## (112̄0)-oriented ZnGaInO₄ surface (space group R3m), film thickness 5.0 Å
revPBE+D3 results
remark: doubtful: it includes the strain energy of another functional's geometry
specific surface energy: 1.46 J/m^2

## AlScN₂ (space group Cm), Pb_Al (site 3 of 3), sublattice concentration 1/9
r²SCAN results
lattice parameter a: 10.16 Å
length of lattice vector b: 3.065 Å
c-axis length: 8.741 Å
mean distance between the dopant and its 6 nearest neighbours: 2.281 Å
relative change in volume per atom: 3.488 %

## MgHgS2 (space group R3m)
r²SCAN results
cell volume per atom: 24.3 Å3/atom

## (110)-oriented TiN surface, film thickness 4.5 Å
WC results
density of electronic states g(E) within roughly 0.2 eV on either side of the Fermi level: 0.554 states/eV per atom